Computed values

formula; symmetry; system; functional; remark; result
Fe₉ZnAl₁₇; I4mm; double counting: fixed, bands: r2scan, kelvin: 600; r2SCAN+DMFT at 600 K with a fixed double counting, paramagnetic; -; "DMFT gap in the paramagnetic phase 0.0 eV; m*/m_DFT from DMFT 1.11; Sommerfeld coefficient γ per formula unit from DMFT 15.9 mJ/(mol K²); DMFT long-time local moment along one axis in the paramagnetic state, maximum over sites 0.09 μ_B; largest DMFT instantaneous on-site magnetic moment (z component) 1.55 μ_B"
ScNbMn₄; R3m; double counting: fixed, bands: r2scan, kelvin: 600; r2SCAN+DMFT at 600 K with a fixed double counting, paramagnetic; -; "DMFT gap in the paramagnetic phase 0.0 eV; DMFT long-time local moment along one axis in the paramagnetic state, maximum over sites 1.08 μ_B; largest DMFT instantaneous on-site magnetic moment (z component) 2.32 μ_B"
VPd2Au; I4/mmm; double counting: fixed, bands: r2scan, kelvin: 600; r2SCAN+DMFT at 600 K with a fixed double counting, paramagnetic; -; "DMFT gap in the paramagnetic phase 0.0 eV; DMFT long-time local moment along one axis in the paramagnetic state, maximum over sites 1.63 μ_B"
MnSi₂; Fddd; -; PBEsol+DMFT at 600 K with a fixed double counting, paramagnetic; -; "DMFT gap in the paramagnetic phase 0.0 eV; m*/m_DFT from DMFT 1.85; Sommerfeld coefficient γ per formula unit from DMFT 13.4 mJ/(mol K²); largest DMFT instantaneous on-site magnetic moment (z component) 1.93 μ_B; DMFT long-time local moment along one axis in the paramagnetic state, maximum over sites 0.65 μ_B"
Fe2NiSn3; Cmmm; double counting: fixed, bands: pbesol, kelvin: 600; PBEsol+DMFT at 600 K with a fixed double counting, paramagnetic; -; "DMFT gap in the paramagnetic phase 0.0 eV; m*/m_DFT from DMFT 3.36; Sommerfeld coefficient γ per formula unit from DMFT 99.3 mJ/(mol K²); DMFT long-time local moment along one axis in the paramagnetic state, maximum over sites 1.34 μ_B; largest DMFT instantaneous on-site magnetic moment (z component) 2.10 μ_B"
Cr₂Co₄P₃; P-6; double counting: fixed, bands: pbesol, kelvin: 600; PBEsol+DMFT at 600 K with a fixed double counting, paramagnetic; -; "DMFT gap in the paramagnetic phase 0.0 eV; DMFT long-time local moment along one axis in the paramagnetic state, maximum over sites 2.21 μ_B; largest DMFT instantaneous on-site magnetic moment (z component) 2.83 μ_B"
NbMnSi; P-62m; double counting: fixed, bands: r2scan, kelvin: 600; r2SCAN+DMFT at 600 K with a fixed double counting, paramagnetic; -; "DMFT gap in the paramagnetic phase 0.0 eV; DMFT long-time local moment along one axis in the paramagnetic state, maximum over sites 1.00 μ_B; largest DMFT instantaneous on-site magnetic moment (z component) 2.18 μ_B"
Ti₈C₄N₃; C2/m; -; PBEsol+DMFT at 600 K with a fixed double counting, paramagnetic; -; "DMFT gap in the paramagnetic phase 0.0 eV; m*/m_DFT from DMFT 1.12; Sommerfeld coefficient γ per formula unit from DMFT 13.2 mJ/(mol K²); largest DMFT instantaneous on-site magnetic moment (z component) 1.51 μ_B; DMFT long-time local moment along one axis in the paramagnetic state, maximum over sites 0.07 μ_B"
NiFe₂S₃; R-3c; double counting: fixed, bands: r2scan, kelvin: 600; r2SCAN+DMFT at 600 K with a fixed double counting, paramagnetic; -; "DMFT gap in the paramagnetic phase 0.0 eV; DMFT long-time local moment along one axis in the paramagnetic state, maximum over sites 0.88 μ_B; largest DMFT instantaneous on-site magnetic moment (z component) 1.68 μ_B"
Pd3AgSe; Pa-3; -; PBEsol+DMFT at 600 K with a fixed double counting, paramagnetic; -; "DMFT gap in the paramagnetic phase 0.0 eV; m*/m_DFT from DMFT 1.06; Sommerfeld coefficient γ per formula unit from DMFT 3.0 mJ/(mol K²); largest DMFT instantaneous on-site magnetic moment (z component) 0.68 μ_B; DMFT long-time local moment along one axis in the paramagnetic state, maximum over sites 0.02 μ_B"
Co₇H; R-3m; double counting: fixed, kelvin: 600; PBEsol+DMFT at 600 K with a fixed double counting, paramagnetic; -; "DMFT gap in the paramagnetic phase 0.0 eV; m*/m_DFT from DMFT 2.10; Sommerfeld coefficient γ per formula unit from DMFT 97.6 mJ/(mol K²); DMFT long-time local moment along one axis in the paramagnetic state, maximum over sites 0.80 μ_B; largest DMFT instantaneous on-site magnetic moment (z component) 1.63 μ_B"
Cu2NiS2; P-421m; double counting: fixed, bands: pbesol, kelvin: 600; PBEsol+DMFT at 600 K with a fixed double counting, paramagnetic; -; "DMFT gap in the paramagnetic phase 0.0 eV; m*/m_DFT from DMFT 1.36; Sommerfeld coefficient γ per formula unit from DMFT 3.2 mJ/(mol K²); DMFT long-time local moment along one axis in the paramagnetic state, maximum over sites 0.16 μ_B; largest DMFT instantaneous on-site magnetic moment (z component) 1.03 μ_B"
BaVO₃; P6₃/mmc; double counting: following, bands: r2scan, kelvin: 600; r2SCAN+DMFT at 600 K, paramagnetic; -; "DMFT gap in the paramagnetic phase 0.0 eV; DMFT long-time local moment along one axis in the paramagnetic state, maximum over sites 0.68 μ_B; largest DMFT instantaneous on-site magnetic moment (z component) 1.66 μ_B"
TiPdSb; F-43m; u: 6.5, double counting: fixed, bands: pbesol, kelvin: 600; PBEsol+DMFT at 600 K with U = 6.5 eV and a fixed double counting, paramagnetic; -; "DMFT gap in the paramagnetic phase 0.0 eV; m*/m_DFT from DMFT 1.77; Sommerfeld coefficient γ per formula unit from DMFT 21.2 mJ/(mol K²); DMFT long-time local moment along one axis in the paramagnetic state, maximum over sites 0.78 μ_B; largest DMFT instantaneous on-site magnetic moment (z component) 1.77 μ_B"
Co3Cu5; P4/mmm; double counting: fixed, bands: r2scan, kelvin: 600; r2SCAN+DMFT at 600 K with a fixed double counting, paramagnetic; -; "DMFT gap in the paramagnetic phase 0.0 eV; DMFT long-time local moment along one axis in the paramagnetic state, maximum over sites 0.59 μ_B; largest DMFT instantaneous on-site magnetic moment (z component) 1.54 μ_B"
Sc2TiN3; I4/mmm; -; PBEsol+DMFT at 600 K with a fixed double counting, paramagnetic; -; "DMFT gap in the paramagnetic phase 0.0 eV; m*/m_DFT from DMFT 1.13; Sommerfeld coefficient γ per formula unit from DMFT 3.6 mJ/(mol K²); largest DMFT instantaneous on-site magnetic moment (z component) 1.42 μ_B; DMFT long-time local moment along one axis in the paramagnetic state, maximum over sites 0.08 μ_B"
Li3TiN2; Ia-3; double counting: following, bands: pbesol, kelvin: 600; PBEsol+DMFT at 600 K, paramagnetic; -; "DMFT gap in the paramagnetic phase 0.0 eV; m*/m_DFT from DMFT 1.20; Sommerfeld coefficient γ per formula unit from DMFT 7.4 mJ/(mol K²); DMFT long-time local moment along one axis in the paramagnetic state, maximum over sites 0.20 μ_B; largest DMFT instantaneous on-site magnetic moment (z component) 1.44 μ_B"
Ca₂Lu₃Co₅C₅; P4₂; double counting: fixed, bands: r2scan, kelvin: 600; r2SCAN+DMFT at 600 K with a fixed double counting, paramagnetic; -; "DMFT gap in the paramagnetic phase 0.0 eV; DMFT long-time local moment along one axis in the paramagnetic state, maximum over sites 0.60 μ_B; largest DMFT instantaneous on-site magnetic moment (z component) 1.48 μ_B"
Ga₂TiS₄; P-3m1; double counting: fixed, bands: pbesol, kelvin: 600; PBEsol+DMFT at 600 K with a fixed double counting, paramagnetic; -; "DMFT gap in the paramagnetic phase 0.0 eV; m*/m_DFT from DMFT 2.15; Sommerfeld coefficient γ per formula unit from DMFT 14.5 mJ/(mol K²); DMFT long-time local moment along one axis in the paramagnetic state, maximum over sites 0.97 μ_B; largest DMFT instantaneous on-site magnetic moment (z component) 1.79 μ_B"
YCo; Pnma; double counting: fixed, bands: pbesol, kelvin: 600; PBEsol+DMFT at 600 K with a fixed double counting, paramagnetic; -; "DMFT gap in the paramagnetic phase 0.0 eV; m*/m_DFT from DMFT 1.40; Sommerfeld coefficient γ per formula unit from DMFT 5.4 mJ/(mol K²); DMFT long-time local moment along one axis in the paramagnetic state, maximum over sites 0.30 μ_B; largest DMFT instantaneous on-site magnetic moment (z component) 1.46 μ_B"
Sm2NiGeRu2O12; P312; double counting: following, kelvin: 600; PBEsol+DMFT at 600 K, paramagnetic; "4f levels left out; 4f moments left out"; "DMFT gap in the paramagnetic phase 0.8 eV; DMFT long-time local moment along one axis in the paramagnetic state, maximum over sites 2.42 μ_B; largest DMFT instantaneous on-site magnetic moment (z component) 2.73 μ_B"
ZrTiFe₄; F-43m; double counting: fixed, bands: pbesol, kelvin: 300; PBEsol+DMFT at 300 K with a fixed double counting, paramagnetic; -; "DMFT gap in the paramagnetic phase 0.0 eV; m*/m_DFT from DMFT 2.32; Sommerfeld coefficient γ per formula unit from DMFT 72.8 mJ/(mol K²); DMFT long-time local moment along one axis in the paramagnetic state, maximum over sites 0.68 μ_B; largest DMFT instantaneous on-site magnetic moment (z component) 2.01 μ_B"
zincblende FeN; -; double counting: fixed, bands: r2scan, kelvin: 600; r2SCAN+DMFT at 600 K with a fixed double counting, paramagnetic; -; "DMFT gap in the paramagnetic phase 0.0 eV; m*/m_DFT from DMFT 1.26; Sommerfeld coefficient γ per formula unit from DMFT 3.2 mJ/(mol K²); DMFT long-time local moment along one axis in the paramagnetic state, maximum over sites 0.13 μ_B; largest DMFT instantaneous on-site magnetic moment (z component) 1.66 μ_B"
La₃Fe₄Sn₁₃; Pm-3n; double counting: fixed, bands: r2scan, kelvin: 600; r2SCAN+DMFT at 600 K with a fixed double counting, paramagnetic; -; "DMFT gap in the paramagnetic phase 0.0 eV; m*/m_DFT from DMFT 1.48; Sommerfeld coefficient γ per formula unit from DMFT 52.3 mJ/(mol K²); DMFT long-time local moment along one axis in the paramagnetic state, maximum over sites 0.65 μ_B; largest DMFT instantaneous on-site magnetic moment (z component) 1.86 μ_B"
ScTiVN₃; P3m1; double counting: fixed, bands: r2scan, kelvin: 600; r2SCAN+DMFT at 600 K with a fixed double counting, paramagnetic; -; "DMFT gap in the paramagnetic phase 0.0 eV; DMFT long-time local moment along one axis in the paramagnetic state, maximum over sites 0.55 μ_B; largest DMFT instantaneous on-site magnetic moment (z component) 1.85 μ_B"
L10 FePt; P4/mmm; double counting: fixed, kelvin: 600; r2SCAN+DMFT at 600 K with a fixed double counting, paramagnetic; -; DMFT gap in the paramagnetic phase 0.0 eV
MgMnPd₂; Pmma; double counting: fixed, kelvin: 600; r2SCAN+DMFT at 600 K with a fixed double counting, paramagnetic; -; "DMFT gap in the paramagnetic phase 0.0 eV; DMFT long-time local moment along one axis in the paramagnetic state, maximum over sites 3.85 μ_B; largest DMFT instantaneous on-site magnetic moment (z component) 3.94 μ_B"
V₃Ni₂₀P₆; Fm-3m; double counting: fixed, bands: pbesol, kelvin: 600; PBEsol+DMFT at 600 K with a fixed double counting, paramagnetic; -; "DMFT gap in the paramagnetic phase 0.0 eV; m*/m_DFT from DMFT 2.32; Sommerfeld coefficient γ per formula unit from DMFT 186.3 mJ/(mol K²); DMFT long-time local moment along one axis in the paramagnetic state, maximum over sites 2.05 μ_B; largest DMFT instantaneous on-site magnetic moment (z component) 2.62 μ_B"
NiPd₂; Pnma; double counting: fixed, bands: pbesol, kelvin: 600; PBEsol+DMFT at 600 K with a fixed double counting, paramagnetic; -; "DMFT gap in the paramagnetic phase 0.0 eV; m*/m_DFT from DMFT 1.90; Sommerfeld coefficient γ per formula unit from DMFT 40.5 mJ/(mol K²); DMFT long-time local moment along one axis in the paramagnetic state, maximum over sites 0.67 μ_B; largest DMFT instantaneous on-site magnetic moment (z component) 1.08 μ_B"
Co4Rh5Be3; P4/mmm; double counting: fixed, bands: r2scan, kelvin: 600; r2SCAN+DMFT at 600 K with a fixed double counting, paramagnetic; -; "DMFT gap in the paramagnetic phase 0.0 eV; DMFT long-time local moment along one axis in the paramagnetic state, maximum over sites 1.01 μ_B; largest DMFT instantaneous on-site magnetic moment (z component) 1.70 μ_B"
CoTiN; P4/nmm; double counting: following, bands: pbesol, kelvin: 600; PBEsol+DMFT at 600 K, paramagnetic; -; DMFT gap in the paramagnetic phase 0.0 eV
Ni₄Pd₅Cu; P4/mmm; double counting: fixed, bands: pbesol, kelvin: 600; PBEsol+DMFT at 600 K with a fixed double counting, paramagnetic; -; "DMFT gap in the paramagnetic phase 0.0 eV; m*/m_DFT from DMFT 1.94; Sommerfeld coefficient γ per formula unit from DMFT 113.2 mJ/(mol K²); DMFT long-time local moment along one axis in the paramagnetic state, maximum over sites 0.45 μ_B; largest DMFT instantaneous on-site magnetic moment (z component) 1.06 μ_B"